With LDA, we obtain for a perovskite cell of 8 KTaO₃ units with 6 of its tantalum atoms replaced by niobium (1 SQS cell, stress = 0) (remark: not checked against measurements) a ΔE_f w.r.t. 0.25 KTaO₃ + 0.75 KNbO₃ (both perovskite) of 2.7 meV per formula unit.